1. amorphous InGaZnO4 (cooled at 270 K/ps), In atom (bonded to 6 O at 2.10 to 2.45 Å), defect-free, quenched sample 6: LAK on r2SCAN geometries (remark: such values missed their lab check, which had only other elements; a learned potential made the glass) indium-115 quadrupolar coupling C_Q -238 MHz
2. amorphous In-Ga-Zn oxide (In:Ga:Zn = 5:1:6), In atom (bonded to 5 O; to 6 O without the defect; 3.25 Å from the defect) at interstitial H (charge -1; as H on metal; nearest metals In at 1.9 Å, In at 1.9 Å, In at 2.8 Å, Zn at 3.0 Å and Zn at 3.2 Å): HSE06 on r2SCAN geometries (remark: such values missed their lab check, which had only other elements; a learned potential made the glass; usually not the lowest form at this charge) indium-115 quadrupolar coupling C_Q -363 MHz
3. amorphous In-Ga oxide (In:Ga = 1:1), In atom (bonded to 5 O; to 6 O without the defect; 2.52 Å from the defect) at an O vacancy (charge +2; the missing O was bonded to 3 In and 1 Ga; nearest metals Ga at 2.0 Å, In at 2.3 Å, In at 2.5 Å, In at 2.7 Å and In at 3.3 Å): HSE06 on r2SCAN geometries (remark: such values missed their lab check, which had only other elements; a learned potential made the glass) indium-115 quadrupolar coupling C_Q -110 MHz
4. amorphous mixed oxide of indium, gallium and zinc in the atomic proportions 4:1:1, In atom (bonded to 6 O; 3.87 Å from the defect) at an O vacancy (charge 0; the missing O was bonded to 3 In; nearest metals In at 1.5 Å, In at 1.9 Å, In at 2.9 Å, In at 3.5 Å and In at 3.7 Å): HSE06 on r2SCAN geometries (remark: such values missed their lab check, which had only other elements; a learned potential made the glass; the structure isn't a minimum in HSE06) indium-115 quadrupolar coupling C_Q 140 MHz
5. amorphous In-Ga-Zn oxide (In:Ga:Zn = 10:1:1), In atom (bonded to 5 O; 3.13 Å from the defect) at an O vacancy (charge 0; the missing O was bonded to 2 In and 1 Ga; nearest metals Ga at 1.8 Å, In at 2.1 Å, In at 2.6 Å, In at 3.1 Å and In at 3.2 Å): HSE06 on r2SCAN geometries (remark: such values missed their lab check, which had only other elements; a learned potential made the glass; it may ionize in a larger cell) indium-115 quadrupolar coupling C_Q -99 MHz
6. amorphous In2O3, In atom (bonded to 6 O at 2.13 to 2.30 Å), defect-free, quenched sample 1: HSE06 on r2SCAN geometries (remark: such values missed their lab check, which had only other elements; a learned potential made the glass) indium-115 quadrupolar coupling C_Q 109 MHz
7. amorphous mixed oxide of indium, gallium and zinc in the atomic proportions 1:1:2, In atom (neighbours O at 2.05, 2.19, 2.23, 2.24 and 2.37 Å; H at 1.78 Å; nearest metal Zn at 3.14 Å; 1.78 Å from the defect) at interstitial H (charge -1; as H on metal; nearest metals In at 1.8 Å, In at 2.0 Å, In at 2.9 Å, Zn at 3.0 Å and Zn at 3.0 Å): HSE06 on r2SCAN geometries (remark: such values missed their lab check, which had only other elements; a learned potential made the glass; usually not the lowest form at this charge; includes a lasting rearrangement of the glass) indium-115 quadrupolar coupling C_Q -355 MHz, asymmetry η_Q of the quadrupole coupling tensor 0.47
8. amorphous In-Zn oxide (In:Zn = 1:1), In atom (bonded to 6 O at 2.07 to 2.31 Å) (the lower in coupling of 2 such), defect-free, quenched sample 2: r2SCAN with semicore states (remark: such values missed their lab check, which had only other elements; a learned potential made the glass; the sign means little, as η is near 1) indium-115 quadrupolar coupling C_Q 239 MHz
9. amorphous mixed oxide of indium, gallium and zinc in the atomic proportions 2:2:1, In atom (bonded to 5 O at 1.98 to 2.29 Å), defect-free, quenched sample 7: HSE06 on r2SCAN geometries (remark: such values missed their lab check, which had only other elements; a learned potential made the glass) indium-115 quadrupolar coupling C_Q -243 MHz
10. amorphous mixed oxide of indium, gallium and zinc in the atomic proportions 2:1:1, In atom (bonded to 7 O; to 6 O without the defect; 2.64 Å from the defect) at interstitial H (charge -1; as a hydroxyl; nearest metals Ga at 2.4 Å, In at 2.5 Å, In at 2.6 Å, Zn at 2.7 Å and In at 3.0 Å): LAK on r2SCAN geometries (remark: such values missed their lab check, which had only other elements; a learned potential made the glass; it may ionize in a larger cell; metals trap two of the electrons, and in HSE06 such forms are almost never as stable as charge +1) indium-115 quadrupolar coupling C_Q 145 MHz
11. non-crystalline In-Zn oxide of metal composition In:Zn = 1:2, In atom (bonded to 5 O; to 6 O without the defect; 2.19 Å from the defect) at an O vacancy (charge 0; the missing O was bonded to 2 In and 3 Zn; nearest metals Zn at 2.0 Å, In at 2.0 Å, Zn at 2.1 Å, In at 2.2 Å and Zn at 2.5 Å): LAK on r2SCAN geometries (remark: such values missed their lab check, which had only other elements; a learned potential made the glass; it may ionize in a larger cell; the sign means little, as η is near 1) indium-115 quadrupolar coupling C_Q 216 MHz
12. amorphous In-Ga-Zn oxide (In:Ga:Zn = 5:1:3), In atom (neighbours O at 1.99, 2.09, 2.15, 2.17 and 2.23 Å; nearest metal Zn at 2.93 Å; 2.33 Å from the defect) at an O vacancy (charge +2; the missing O was bonded to 3 In and 1 Zn; nearest metals In at 2.3 Å, In at 2.3 Å, Zn at 2.6 Å, In at 2.6 Å and In at 3.7 Å): DFT-r2SCAN (remark: such values missed their lab check, which had only other elements; a learned potential made the glass; the sign means little, as η is near 1) indium-115 quadrupolar coupling C_Q -271 MHz, asymmetry η_Q of the quadrupole coupling tensor 0.92
13. amorphous mixed oxide of indium, gallium and zinc in the atomic proportions 4:2:3, In atom (with a share of the trapped electrons; neighbours O at 2.12, 2.20, 2.21, 2.23 and 2.29 Å; nearest metal In at 2.81 Å; 2.09 Å from the defect) at an O vacancy (charge 0; the missing O was bonded to 3 In; nearest metals In at 1.5 Å, In at 2.1 Å, In at 2.5 Å, Zn at 2.8 Å and Zn at 3.3 Å): HSE06 on r2SCAN geometries (remark: such values missed their lab check, which had only other elements; a learned potential made the glass; the sign means little, as η is near 1) indium-115 quadrupolar coupling C_Q 87 MHz, asymmetry η_Q of the quadrupole coupling tensor 0.98